Calculated properties

AcZn2PN4 [I-42m], +2.25% biaxial strain in the (100) plane, other dimensions held by HSE06+BSE -> n at 589 nm including e–h interaction 2.596
monoclinic In2Ge2O7 [C2/m, #12], under an applied pressure of 12 GPa by r2SCAN -> softest optical mode frequency at q = 0 (negative if unstable) -100.3 cm-1, relative permittivity εr (electronic contribution, averaged over directions) 3.529, orientationally averaged refractive index in the long-wavelength limit 1.878
TiWS2Se2 [P-3m1], at 6 GPa by GFN1-xTB (tight binding) -> calculated band gap 0.00 eV
ZrPb [Cmcm] by OFR2 (remark: doubtful) -> mean Fermi velocity ⟨vF⟩ 3.198 10⁵ m/s
trigonal Mg2Pb2SSe3 [P3m1, #156], cell parameters taken from Mg2Cd2SSe3 by PET-OMat-S+D3(BJ) (machine-learned potential) -> softest optical mode frequency at q = 0 (negative if unstable) -37.75 cm-1
Hf2TiAu9 [P-3m1] by MACE-MPA-0 (machine-learned potential) -> B0 135 GPa
AgIn5S4Se4 [P-42m] by PBEsol -> softest optical mode frequency at q = 0 (negative if unstable) 34.48 cm-1, mean κ_lat (T = 300 K) 2.328 W/m-K, in-plane (⊥ c) lattice thermal conductivity at 300 K 2.796 W/m-K, c-axis component of the lattice thermal conductivity tensor at 300 K 1.392 W/m-K, mean κ_lat of the monoisotopic crystal at T = 300 K 2.342 W/m-K
orthorhombic Ga2AlP3 [C222, #21] by GW (G0W0 from r²SCAN) -> calculated band gap 2.30 eV
tetragonal TiNb2Ru3 [P4/mmm, #123] by HSE06 (remark: doubtful: it includes the strain energy of another functional's geometry) -> enthalpy of formation -0.54 eV per atom
cubic HfAuCuIn [F-43m, #216] by LDA (remark: without LO-TO splitting) -> highest optical phonon frequency at Γ 146 cm-1
orthorhombic Ga5NP3As [Imm2, #44] by r2SCAN -> enthalpy of formation -0.39 eV per atom
In2Ga2STe3 [P3m1] by r²SCAN+D3(BJ) -> volume per atom 30.7 Å^3/atom